Calculated properties

an O vacancy near the interface of SiO2 on the polar faces of 4H-SiC (model 3), 5.3 Å into the amorphous SiO2 from interface 1, the Si face, (0001), of 4H-SiC against SiO2, at a site bonded to 2 Si | hybrid DFT (HSE06) (remark: one site in one model; shallow levels aren't counted) | stable charge with the Fermi level at the VBM of 4H-SiC 2 e | stable charge with the Fermi level at the CBM of 4H-SiC 0.00 e
reaction Mo(CH2CHCH2)Cp(CO)2* + O* → Mo(CH2CHCH2)(CO)2* + cyclo[CH(O)CHCHCHCH]* on Mo(110) precovered with 4.6 O per nm², simulation cell of 1.75 nm² in the surface plane | rev-vdW-DF2 (remark: this method missed its lab check on clean surfaces' barriers; the barrier may be too low, as DFT didn't follow the whole path; DFT didn't follow the whole path) | activation barrier from the separately adsorbed reactants 3.63 eV
a-HfO$_2$ (6.7 F/nm²), surface F atom (bonded to Si of the adsorbate; 1.9 Å below the adsorbate-free surface's top heavy atom) beside reacted Si2Cl6 (split into Cl5FSi2 (with F from the slab, on Hf) and Cl (on Hf)), adsorbed at an areal density of 0.84/nm² | r2SCAN on r2SCAN+rVV10 geometries (remark: one small patch, and a learned potential made the glass; the surface is metastable, as it has a lower form; other products may be lower) | Bader charge of F (ground state) -0.87 e | Bader charge of F (with the core hole, counting its charge) -0.07 e
polar orthorhombic (Pca21) ZrO$_2$ with Y on 12.5% of the cation sites and compensating vacancies on 3.12% of the O sites, uniform switching through the tetragonal structure, (001) film, ε$_{biax}$ = 0%, one quasirandom Zr$_{28}$Y$_4$O$_{62}$ cell | HSE06 on r2SCAN+rVV10 geometries (remark: not checked against measurements; a more distorted form of the stress-free polar phase is lower; the tetragonal structure is distorted; the reversed state isn't stable) | barrier to reach the tetragonal phase 10.4 meV per formula unit
HfZrO4 in Pc, Mg on Hf's site next to a vacancy of O, on the O site with 2 Hf + 2 Zr neighbours at a mean 2.19 Å, net spin 1 μB at charge -1 and 0 μB at charge -2, in a metastable form at charge -1 | HISS (remark: such values missed their lab check) | relaxation energy (charge -1, from the geometry of charge -2) 1.01 eV | Huang Rhys factor (charge -1, from the geometry of charge -2) 26 | effective phonon energy (charge -1, along the -1/-2 configuration coordinate) 32 meV | relaxation energy (charge -2, from the geometry of charge -1) 0.96 eV | Huang Rhys factor (charge -2, from the geometry of charge -1) 25 | effective phonon energy (charge -2, along the -1/-2 configuration coordinate) 32 meV
amorphous In-Ga-Zn oxide (In:Ga:Zn = 4:1:1), O atom (bonded to 2 In, 1 Ga and 1 Zn; 2.51 Å from the defect) at interstitial H (charge -1; as a hydroxyl; nearest metals Zn at 2.4 Å, In at 2.5 Å, Zn at 2.7 Å, In at 2.8 Å and In at 3.0 Å) | HSE06 on r2SCAN geometries (remark: such values missed their lab check; a learned potential made the glass; it may ionize in a larger cell; metals trap two of the electrons, and in HSE06 such forms are almost never as stable as charge +1) | quadrupole coupling C_Q of ¹⁷O -1.91 MHz
H-terminated Si(110) (one H per surface Si) after addition of 2.4 HCl per nm², recoil ejection of H from the surface, single trajectory, topmost H bonded to 1 surface Si atom and given 4.033 eV of kinetic energy along the outward normal, 1.25 nm² supercell, T = 0 K | r2SCAN molecular dynamics | kinetic energy of the H along the normal (at 2.03 fs) 2.99 eV | kinetic energy of the H along the normal (at 4.58 fs) 1.49 eV | kinetic energy of the H along the normal (at 8.29 fs) 0.64 eV | kinetic energy of the H along the normal (at 13.4 fs) 0.32 eV
wurtzite GaN in P63mc, Ge on Ga's site next to Mn on Ga's site, charge +1, spin 2, about C1 symmetry, nucleus: Ga with 4 N at 1.94 to 1.95 Å, 3.16 Å from the atom with the most spin | r2SCAN on HSE06 geometries | quadrupole coupling eQVzz/h of ⁶⁹Ga 2.95 MHz | net spin on the atom (in its Voronoi cell) 0.013 electrons
reaction ScBr* → Sc* + Br* on Sc/Si-terminated ScSi(010) (axes c < a < b) | rev-vdW-DF2 (remark: this method missed its lab check) | activation barrier from the adsorbed reactant 0.59 eV
the reaction N(CH3)2* → CH3NCH2* + H* on Si-terminated Mo3Si(110) precovered with 8.9 C per nm², 1.35 nm² cell | RPBE//rev-vdW-DF2 (remark: the barrier may be too high, as the path starts above the reactants' lowest state; the surface itself rearranges; the layer rearranges into a higher form than its reference, and a lower one may exist; may include a further rebuilding of the surface) | energy of the transition state less that on the clean surface, both relative to the gas -0.07 eV
Cl in place of Cu at a Σ5 symmetric tilt grain boundary in FCC Cu (boundary plane (310), tilt axis [001]), one Cl atom per 0.20 nm² of GB area, tension normal to the GB at 0 K, lateral lattice parameters fixed, 40-site bicrystal, minimum width 3.6 Å, GB spacing 12 Å | DFT (r2SCAN) (remark: a rearranged structure's, as its atoms slid first) | mean lateral stress (at the highest normal stress, tension positive) 5.6 GPa | shear stress on the boundary plane (at the highest normal stress) 0.1 GPa
tetragonal SrTiO3 in I4/mcm, Cu on Ti's site, net spin 2 μB at charge -1 and 1 μB at charge -2 | HISS (remark: the carrier changes its orbital on the way; depends on the cell's size; may include a distortion of the host itself; such barriers missed their lab check, and real ones can be far lower) | Marcus capture barrier (electron capture at charge -1) 0.59 eV | classical capture barrier from the configuration-coordinate curves (hole capture at charge -2) 0.03 eV | Marcus capture barrier (hole capture at charge -2) 0.02 eV
alpha-quartz SiO2 in P3221, Zr on Si's site next to interstitial O, charge +1, spin 1/2, about C1 symmetry, nucleus: O with 1 Si at 1.61 Å and 1 Zr at 1.92 Å, 2.63 Å from the atom with the most spin | hybrid DFT (HSE06) | principal ¹⁷O hyperfine value (smallest in size) 0.65 MHz | principal ¹⁷O hyperfine value (middle in size) 0.75 MHz | principal ¹⁷O hyperfine value (largest in size) -10.7 MHz | core-polarization part of the isotropic ¹⁷O hyperfine coupling 2.88 MHz
rutile titanium dioxide, Ti-site Ni, total magnetic moment 1 μB for q = -1 and 2 μB for q = -2 | DFT (r2SCAN) (remark: depends on the cell's size; this method missed its lab check) | transition level above valence band (-1/-2) 0.58 eV | transition level below conduction band (-1/-2) 1.63 eV
HF attack on a SnF$_3$-OSn(OH)$_3$ cluster representing SnO$_2$ with Sn–O bond rupture in aqueous medium, with 3 extra explicit water molecules and 1 M etchant, route where the new group first attaches to the metal | PBE0-D3(BJ)/SMD//B3LYP-D4 (remark: this method missed its lab check; includes the metal's uptake of water; the metal may hold too few waters; forms with a further bridge, which can be much lower, were left out) | Gibbs energy of the reactant complex relative to the separated reactants (25 °C) -126.3 kJ/mol | Gibbs energy of the first transition state relative to the separated reactants (Sn-F forms and H transfer, 25 °C) -85.5 kJ/mol | Gibbs energy of the intermediate relative to the separated reactants (with the bond whole and a new group other than water on the metal, 25 °C) -156.8 kJ/mol | Gibbs energy of the second transition state relative to the separated reactants (Sn-O breaks, 25 °C) -91.5 kJ/mol | Gibbs energy of the product complex relative to the separated reactants (25 °C) -133.7 kJ/mol
intermediate complex in the ligand exchange MoF$_5$ + AlI$_3$ → MoF$_4$I + AlFI$_2$ in the gas phase, doublet, before the old bond breaks but after the new one forms | ωB97X-D3(BJ) | Al-F distance (bond that the reaction forms) 1.78 Å | Al-F Mayer bond order (bond that the reaction forms) 0.65